Computed values

Compound & Method & Breaking H–H bond length in the transition state [Å] & Hydrogen-chlorine distance in the activated complex (bond being formed) [Å] & TS imaginary mode frequency with a frozen slab (absolute value) [cm^-1] & Transition-state net Bader charge of the adsorbate [e] & ΔZPE‡ (forward) [eV] \\
\hline
reaction H$_{2}$* + Cl* → HCl* + H* on Al/Sc-terminated Al$_{3}$Sc(111) & rev-vdW-DF2 & 1.11 & 1.50 & 343 & -0.86 & -0.10 \\